First-principles data

DFT-PBE gives ScGa2AlO6 (R3) a calculated band gap of 3.82 eV.

GLLB-SC predicts that half-Heusler TiCoSb (F-43m) has a calculated band gap of 1.40 eV.